{"formula": "monoclinic KCO2N5", "sg": "P21/c, no. 14", "xc": "r²SCAN", "m*h (12° off [10−1]) [mₑ]": 6.9, "hole effective mass along the b axis [mₑ]": 11, "m*h (16° off [101]) [mₑ]": 28}
{"formula": "monoclinic KLuGeS3", "sg": "P21/m, no. 11", "xc": "r2SCAN+rVV10", "hole effective mass along the b axis [mₑ]": 0.41, "effective mass of holes in the [101] direction [mₑ]": 1.6, "m*h (14° off [10−1]) [mₑ]": 22}
{"formula": "BaNiB2O5", "sg": "P1", "xc": "r2SCAN+U", "m*h (4° off [1−1−1]) [mₑ]": 4.0, "m*h (5° off [01−1]) [mₑ]": 6.9, "valence-band hole effective mass at an angle of 28° to the reciprocal axis a* [mₑ]": 18}
{"formula": "MgScMoO4", "sg": "Imma", "xc": "r2SCAN+U", "hole effective mass along the b axis [mₑ]": 1.6, "effective hole mass parallel to a [mₑ]": 3.0, "c-axis hole effective mass [mₑ]": 16}
{"formula": "triclinic C35H33NO4S", "sg": "P1, no. 1", "xc": "r2SCAN+rVV10", "hole band mass in a direction inclined at 15° to [100] [mₑ]": 4.8, "m*h (12° off [01−1]) [mₑ]": 13, "m*h (6° off [111]) [mₑ]": 23}
{"formula": "RbTbIn2I6", "sg": "R3", "xc": "r2SCAN+rVV10", "hole eff. mass (ab plane) [mₑ]": 0.73, "c-axis hole effective mass [mₑ]": 1.4}
{"formula": "monoclinic KNd(SO4)2", "sg": "P21/c, no. 14", "xc": "r²SCAN", "c-axis hole effective mass [mₑ]": 7.6, "hole effective mass along the b axis [mₑ]": 18}
{"formula": "triclinic C12H12BN8O4PbRe", "sg": "P-1, no. 2", "xc": "r2SCAN+rVV10", "hole band mass in a direction inclined at 2° to [100] [mₑ]": 2.5, "hole effective mass at 13° from the normal to the ac plane [mₑ]": 15}
{"formula": "monoclinic CuFeI2Cl2", "sg": "C2, no. 5", "xc": "r2SCAN+U+rVV10", "effective hole mass parallel to a [mₑ]": 1.0, "out-of-plane hole effective mass (⊥ ab) [mₑ]": 13, "hole effective mass along the b axis [mₑ]": 28}
{"formula": "monoclinic Cs2Pt(CO3)2", "sg": "C2/m, no. 12", "xc": "r²SCAN", "hole effective mass along the b axis [mₑ]": 1.1}
{"formula": "monoclinic KGdBeF6", "sg": "P21/m, no. 11", "xc": "r²SCAN", "hole effective mass along the b axis [mₑ]": 7.5, "c-axis hole effective mass [mₑ]": 12}
{"formula": "tetragonal Rb2SeCl4", "sg": "I4/mmm, no. 139", "xc": "r2SCAN+rVV10", "hole eff. mass (ab plane) [mₑ]": 9.6, "c-axis hole effective mass [mₑ]": 32}
{"formula": "Na2CaZrSe4", "sg": "P2/m", "xc": "r2SCAN+rVV10", "hole effective mass along the b axis [mₑ]": 0.26, "hole band mass in a direction inclined at 4° to [100] [mₑ]": 0.86, "mh* (4° from c*) [mₑ]": 5.5}
{"formula": "MnHfSe3", "sg": "Ama2", "xc": "r2SCAN+rVV10", "hole effective mass along the b axis [mₑ]": 1.0, "effective hole mass parallel to a [mₑ]": 1.0, "c-axis hole effective mass [mₑ]": 3.7}
{"formula": "monoclinic Sr2ZnPoO6", "sg": "C2/m, no. 12", "xc": "r²SCAN", "hole effective mass along the b axis [mₑ]": 0.46, "hole effective mass at 2° from the c axis [mₑ]": 1.2, "valence-band hole effective mass at an angle of 2° to the reciprocal axis a* [mₑ]": 13}
{"formula": "VSbO5", "sg": "C2/c", "xc": "r²SCAN", "hole effective mass at 5° from the c axis [mₑ]": 2.6, "hole effective mass along the b axis [mₑ]": 7.3, "valence-band hole effective mass at an angle of 5° to the reciprocal axis a* [mₑ]": 8.4}
{"formula": "orthorhombic NaGaCl4 (sodium tetrachlorogallate)", "sg": "P212121, no. 19", "xc": "r2SCAN+rVV10", "effective hole mass parallel to a [mₑ]": 8.9, "c-axis hole effective mass [mₑ]": 8.9, "hole effective mass along the b axis [mₑ]": 11}
{"formula": "Ba3Ga3NbSi2O14", "sg": "P321", "xc": "r²SCAN", "hole eff. mass (ab plane) [mₑ]": 18, "c-axis hole effective mass [mₑ]": 2.3}
{"formula": "NH4TcO4", "sg": "I41/a", "xc": "r2SCAN+rVV10", "hole eff. mass (ab plane) [mₑ]": 5.6, "c-axis hole effective mass [mₑ]": 9.6}
{"formula": "monoclinic Na3In2(PO4)3", "sg": "C2/c, no. 15", "xc": "r²SCAN", "hole band mass in a direction inclined at 4° to [100] [mₑ]": 8.4, "hole effective mass along the b axis [mₑ]": 9.5, "mh* (4° from c*) [mₑ]": 11}
{"formula": "trigonal Ra3CdTa2O9", "sg": "P-3m1, no. 164", "xc": "r²SCAN", "hole eff. mass (ab plane) [mₑ]": 2.0, "c-axis hole effective mass [mₑ]": 2.3}
{"formula": "Y2ZnS4", "sg": "Pnma", "xc": "r²SCAN", "effective hole mass parallel to a [mₑ]": 0.67, "c-axis hole effective mass [mₑ]": 1.1, "hole effective mass along the b axis [mₑ]": 1.1}
{"formula": "trigonal Th2AmO6", "sg": "P-3m1, no. 164", "xc": "r²SCAN", "hole eff. mass (ab plane) [mₑ]": 2.4}
{"formula": "rhombohedral Rb2LiRh3F12", "sg": "R-3m, no. 166", "xc": "r²SCAN", "hole eff. mass (ab plane) [mₑ]": 8.4, "c-axis hole effective mass [mₑ]": 29}
{"formula": "triclinic C3H10BaNO9P3", "sg": "P-1, no. 2", "xc": "r2SCAN+rVV10", "hole effective mass at 7° from the c axis [mₑ]": 11, "m*h (2° off [1−10]) [mₑ]": 32}
{"formula": "orthorhombic TiVO4", "sg": "Cmmm, no. 65", "xc": "r2SCAN+U", "c-axis hole effective mass [mₑ]": 1.3, "hole effective mass along the b axis [mₑ]": 3.6}
{"formula": "Ca9Fe2N8", "sg": "C2/m", "xc": "r²SCAN", "hole effective mass at 7° from the c axis [mₑ]": 0.42, "hole effective mass along the b axis [mₑ]": 0.50, "valence-band hole effective mass at an angle of 7° to the reciprocal axis a* [mₑ]": 1.2}
{"formula": "rhombohedral Cs4GeCl6", "sg": "R-3c, no. 167", "xc": "r2SCAN+rVV10", "hole eff. mass (ab plane) [mₑ]": 6.7, "c-axis hole effective mass [mₑ]": 20}
{"formula": "C13H17BrCl2N2OPtS", "sg": "P-1", "xc": "r2SCAN+rVV10", "hole effective mass at 3° from the b axis [mₑ]": 5.3}
{"formula": "Ba3Hf2VO9", "sg": "C2/m", "xc": "r2SCAN+U", "m*h (21° off [10−1]) [mₑ]": 3.0, "hole effective mass along the b axis [mₑ]": 4.5, "m*h (2° off [101]) [mₑ]": 19}
{"formula": "Li2PbHgF8", "sg": "C2/m", "xc": "r²SCAN", "effective hole mass parallel to a [mₑ]": 1.2, "out-of-plane hole effective mass (⊥ ab) [mₑ]": 10}
{"formula": "PbMnTeO6", "sg": "P312", "xc": "r2SCAN+U", "hole eff. mass (ab plane) [mₑ]": 0.87, "c-axis hole effective mass [mₑ]": 0.41}